| Compound | Symmetry | Case | Functional | Remark | Surface energy [J/m²] |
|---|---|---|---|---|---|
| Y4RuCu3(1 1 0) slab | P4/mmm, tetragonal | 7.2 Å thick film | DFT (LDA) | doubtful: it includes the strain energy of another functional's geometry | 1.56 |
| Hf3PtCu2Zn3(10-10) slab | P-62m, hexagonal | 5.9 Å thick film | PET-MAD-S 1.6 (machine-learned potential) | - | 2.29 |
| CaMg2Y3(1 1 0) slab | P4/mmm, tetragonal | 7.9 Å thick film | DFT (PBEsol) | - | 0.90 |
| InGa3N2As2 | Cm | (010) surface, 3.6 Å film | hybrid DFT (HSE06) | doubtful: it includes the strain energy of another functional's geometry | -0.11 |
| KAuTe2(1 0 0) slab | P4/mbm, tetragonal | 12.1 Å thick film | DFT (PBEsol) | - | 0.15 |
| MnFeCoNi(1 0 0) slab | I-4m2, tetragonal | 6.9 Å thick film | MEAM (force field) | - | 1.99 |
| Sc3PdNi2(1 1 0) slab | P4/mmm, tetragonal | 6.7 Å thick film | PET-OMat-S (machine-learned potential) | - | 1.18 |
| Ir2CuZn(1 1 0) slab | P4mm, tetragonal | 7.7 Å thick film | DFT (LDA) | doubtful: it includes the strain energy of another functional's geometry | 3.09 |
| Mn5Ga6 | Immm | (001) surface, 11.8 Å film | SevenNet-l3i5 (machine-learned potential) | - | 0.86 |
| Ni3AgSn2Bi(0 1 0) slab | Cm, monoclinic | 8.3 Å thick film | DFT (PBEsol) | - | 1.03 |
| KCN6O2(0 1 0) slab | P-1, triclinic | 12.1 Å thick film | DFT (PBEsol) | - | 0.09 |
| MgPbS2(1 0 0) slab | C2/m, monoclinic | 22.5 Å thick film | mBEEF | doubtful: it includes the strain energy of another functional's geometry | 0.12 |
| PtPdNi2(11-20) slab | R-3m, rhombohedral | 5.3 Å thick film | MACE-MPA-0 (machine-learned potential) | - | 1.87 |
| PdAu4Al | Amm2 | (010) surface, 4.0 Å film | DFT (LDA) | doubtful: it includes the strain energy of another functional's geometry | 1.77 |
| Mo2CoB2 | Immm | (100) surface, 6.3 Å film | r²SCAN+rVV10 | - | 4.40 |
| Ca4Ir(0 0 1) slab | I41/amd, tetragonal | 4.0 Å thick film | hybrid DFT (HSE06) | doubtful: it includes the strain energy of another functional's geometry | 0.44 |
| Ta2Mo | I4/mmm | (110) surface, 6.8 Å film | DFT (r2SCAN) | - | 2.82 |
| CoPdP(1 0 0) slab | P4/nmm, tetragonal | 5.3 Å thick film | MACE-MPA-0 (machine-learned potential) | - | 1.56 |
| AlB2P2As(1 0 0) slab | C2, monoclinic | 15.4 Å thick film | hybrid DFT (HSE06) | - | 1.30 |
| PdNi(11-20) slab | P3m1, trigonal | 7.9 Å thick film | hybrid DFT (HSE06) | doubtful: it includes the strain energy of another functional's geometry | 1.46 |
| Tl4ZrTe4(1 1 0) slab | C2/m, monoclinic | 16.2 Å thick film | r²SCAN+rVV10 | doubtful: it includes the strain energy of another functional's geometry | 0.42 |
| Rh2Co5Ni | R3m | (11-20) surface, 5.1 Å film | SevenNet-0 (machine-learned potential) | - | 2.36 |
| BaSrTe2 | R3m | (11-20) surface, 7.0 Å film | hybrid DFT (HSE06) | - | 0.52 |
| Y2OS2 | P21/c | (001) surface, 13.4 Å film | DFT (LDA) | doubtful: it includes the strain energy of another functional's geometry | 1.06 |
| Cr3B2 | P4/mbm | (101) surface, 5.1 Å film | DFT (PBEsol) | doubtful | 4.03 |
| EuPdGe3(1 0 0) slab | I4mm, tetragonal | 8.9 Å thick film | DFT (PBEsol) | - | 0.89 |
| NiCu4(1 0 1) slab | I4/mmm, tetragonal | 9.9 Å thick film | vdW-DF2 | doubtful: it includes the strain energy of another functional's geometry | 1.16 |
| Mg3ZrPt2(1 1 0) slab | Pmc21, orthorhombic | 3.7 Å thick film | DFT (PBEsol) | - | 1.42 |
| Tl5Br4I | C2/m | (100) surface, 6.8 Å film | AM05 | - | 0.17 |
| SrNi2Ga2(1 0 1) slab | I4/mmm, tetragonal | 11.5 Å thick film | DFT (LDA) | doubtful: it includes the strain energy of another functional's geometry | 1.13 |
| MgCrO3(0001) slab | R-3, rhombohedral | 9.1 Å thick film | DFT (LDA) | doubtful: it includes the strain energy of another functional's geometry | 1.05 |
| Sr2Ir2CuSi3(0 1 0) slab | Amm2, orthorhombic | 10.5 Å thick film | BEEF-vdW | doubtful: it includes the strain energy of another functional's geometry | 1.25 |